## Hf0.5Zr0.5O2 (polar orthorhombic Pca2₁) doped with Sc on 6.25% of the cation sublattice and charge-balanced by vacancies on 1.56% of O sites, (111)-oriented film at -3% epitaxial strain, biaxial, one Hf15Zr15Sc2O63 special quasirandom structure, uniform switching through the Pbcm phase, oxygen ions passing through the cation planes
HSE06 on r2SCAN+rVV10 geometries results
remark: not checked against measurements
activation barrier for ferroelectric switching: 155.7 meV per formula unit

## polar orthorhombic (Pca21) HfO2 with Zr on 75% of the cation sites, with the dopants filling adjacent cation planes in turn, normal to the polar phase's b axis, stress-free, Zr24Hf8O64 cell, uniform polarization reversal with the polar and spacer layers swapping roles
r2SCAN+rVV10 results
remark: not checked against measurements; another path to the same state is lower
activation barrier for ferroelectric switching: 103.3 meV per formula unit

## Y-doped wurtzite GaN with Y on 8.33% of cation sites, (0001) film under -1% biaxial strain, one quasirandom Ga44Y4N48 supercell, lowest of the unconstrained polarization-reversal paths found, 48 f.u. reversed
PBEsol results
remark: not checked against measurements
activation barrier for ferroelectric switching: 98.3 meV per formula unit

## HfO2 (polar orthorhombic Pca2₁) doped with Fe on 12.5% of the cation sublattice and charge-balanced by vacancies on 3.12% of O sites, mechanically free, single SQS configuration Hf28Fe4O62, uniform polarization flip, spacer layers turn polar and polar layers turn into spacers
r2SCAN+rVV10 results
remark: not checked against measurements; the band's highest image may be no saddle; an electronic state is unsure; another path to the same state is lower
activation barrier for ferroelectric switching: 118.0 meV per formula unit

## wurtzite-structure AlN containing 25 at.% calcium and 25 at.% zirconium relative to total cations, zero stress, one Al24Ca12Zr12N48 SQS supercell, best unconstrained minimum-energy path found for switching 48 f.u.
r2SCAN+rVV10 results
remark: not checked against measurements
activation barrier for ferroelectric switching: 33.1 meV per formula unit

## polar orthorhombic (space group No. 29) Hf0.5Zr0.5O2 with Sn on 6.25% of cation sites and uncompensated V_O on 3.12% of the O sublattice, zero pressure, single Hf15Zr15Sn2O62 SQS realization, uniform (no nucleation or domain walls) switching via Pbcm with through-plane O displacement past the cations
LDA results
remark: not checked against measurements
activation barrier for ferroelectric switching: 125.9 meV per formula unit
ΔE(reversed − initial), same dopant site occupancy: 1.8 meV per formula unit
Ps along c (ΔP/2): 65.3 μC/cm²

## polar orthorhombic (space group No. 29) HfO2 with Si on 6.25% of cation sites and uncompensated V_O on 1.56% of the O sublattice, zero pressure, single Hf30Si2O63 SQS realization, uniform (no nucleation or domain walls) switching via Pbcm with through-plane O displacement past the cations
LDA results
remark: not checked against measurements
activation barrier for ferroelectric switching: 177.2 meV per formula unit
ΔE(reversed − initial), same dopant site occupancy: 17.6 meV per formula unit
Ps along c (ΔP/2): 78.0 μC/cm²

## Y-doped wurtzite Ga0.75Sc0.25N with Y on 16.7% of cation sites, zero stress, one Ga28Sc12Y8N48 SQS supercell, best unconstrained minimum-energy path found for switching 48 f.u.
LDA results
remark: not checked against measurements
activation barrier for ferroelectric switching: 58.4 meV per formula unit

## Y,Nb-codoped polar orthorhombic HfO2 (Pca2₁) with 6.25% Y and 6.25% Nb on the cation sites, zero stress, one Hf28Y2Nb2O64 SQS supercell, best unconstrained minimum-energy path found for switching 32 f.u.
PBEsol results
remark: not checked against measurements
activation barrier for ferroelectric switching: 55.6 meV per formula unit

## wurtzite Ga0.75Sc0.25N with In on 12.5% of the cation sites, stress-free, one quasi-random Ga30Sc12In6N48 cell, lowest unconstrained path found for polarization reversal in 48 formula units
LDA results
remark: not checked against measurements
activation barrier for ferroelectric switching: 91.5 meV per formula unit

## wurtzite GaN with Ca on 12.5% of the cation sites and Ti on 12.5% of the cation sites, stress-free, one quasi-random Ga36Ca6Ti6N48 cell, lowest unconstrained path found for polarization reversal in 48 formula units
LDA results
remark: not checked against measurements
activation barrier for ferroelectric switching: 78.1 meV per formula unit

## orthorhombic Pca2_1 HfO2:Zr with Zr on 50% of cation sites and the dopants put into adjacent cation planes in turn, the planes normal to the polar phase's c axis, zero stress, Hf16Zr16O64 supercell, homogeneous switching with the polar and spacer layers exchanging roles
LDA results
remark: not checked against measurements; another path to the same state is lower
activation barrier for ferroelectric switching: 143.6 meV per formula unit

## ZrO2 (polar orthorhombic Pca2₁) doped with La on 6.25% of the cation sublattice and charge-balanced by vacancies on 1.56% of O sites, mechanically free, single SQS configuration Zr30La2O63, uniform polarization flip, spacer layers turn polar and polar layers turn into spacers
r2SCAN+rVV10 results
remark: not checked against measurements
activation barrier for ferroelectric switching: 36.9 meV per formula unit
ΔE(reversed − initial), same dopant site occupancy: 27.3 meV per formula unit
Ps along c (ΔP/2): 45.2 μC/cm²

## wurtzite-type AlN with scandium on 16.7% of the cation sites, filling adjoining basal planes sequentially, unstressed, Al40Sc8N48 simulation cell, collective (uniform) polarization switching through a layered hexagonal intermediate structure
LDA results
remark: not checked against measurements
activation barrier for ferroelectric switching: 125.1 meV per formula unit
ΔE(reversed − initial), same dopant site occupancy: -0.2 meV per formula unit

## Hf0.5Zr0.5O2:Ce (Pca2₁, Ce on 6.25% of cation sites), (111) film under +3% biaxial strain, one quasirandom Hf15Zr15Ce2O64 supercell, lowest of the unconstrained polarization-reversal paths found, 32 f.u. reversed
HSE06 on r2SCAN+rVV10 geometries results
remark: not checked against measurements
activation barrier for ferroelectric switching: 3.6 meV per formula unit

## wurtzite GaN doped with Ge (18.8% of cation sites), charge-compensated by cation vacancies (6.25% of cation sites), zero stress, one Ga36Ge9N48 SQS supercell, best unconstrained minimum-energy path found for switching 48 f.u.
HSE06 on r2SCAN+rVV10 geometries results
remark: not checked against measurements
activation barrier for ferroelectric switching: 85.9 meV per formula unit